Calculated properties

| Crystal | System | Theory | Remark | Distance of the departing oxygen atom from the attacked zirconium atom [Å] | Internuclear distance r between the attacked zirconium and the bromine of the attacking molecule [Å] | Distance between the Br of the molecule and the transferred H [Å] | Distance between the leaving-group oxygen and the transferring hydrogen [Å] |
|---|---|---|---|---|---|---|---|
| vitreous ZrO$_2$ | reaction Zr-O + HBr → Zr-Br + H-O of one molecule with one Zr-O bond, single representative site, originally r(Zr–O) = 2.18 Å, 7 O on the target Zr, 3 Zr on the leaving O, angles to the bond 102°/103°, molecule alongside prior to reaction | r2SCAN+rVV10 | a learned potential made the glass; other bonds change too | 2.11 | 3.02 | 1.46 | 2.43 |